With r²SCAN+rVV10, we obtain for a shorted capacitor of polar (Pca21) Hf0.5Zr0.5O2 (001) between Mo(110) electrodes (8 cation planes thick, ordered alloy, bcc Mo strained to fit the film, abrupt single-domain model, polarization counted from cubic fluorite, with Mo in place of all the outermost cations and 1 O added for each outermost cation at its top interface, polarized toward the top interface, planes counted from the interface that the polarization points away from) (remark: not checked against measurements) an out-of-plane polar shift between the cation and anion sublattices at cation layer 8 of 0.26 Å.